Within r2SCAN, V6FePt in Amm2, No. 38 is found to have a formation energy of -0.23 eV/atom.
Within r2SCAN, Ti2CuAu in P4/mmm is found to have a formation energy of -0.27 eV/atom.
Within r2SCAN, ordered Rb0.5K1.5ZnH4 in P-3m1, No. 164 is found to have a formation energy of -0.27 eV/atom.
PdBiSb in Pmn21, No. 31 was studied in r2SCAN+rVV10, where its formation energy equals -0.27 eV/atom.
LiIn2VCl6 in R-3m was studied in r2SCAN+U, where its formation energy equals -1.39 eV/atom.
In3VCl6 in P21/c, No. 14 was studied in r2SCAN+U+rVV10, where its formation energy equals -1.16 eV/atom.
Within r2SCAN+rVV10, Sn2Te3 in Pnma is found to have a formation energy of -0.13 eV/atom.
Within r2SCAN, LaPtAuAl5 in Imm2, No. 44 is found to have a formation energy of -0.77 eV/atom.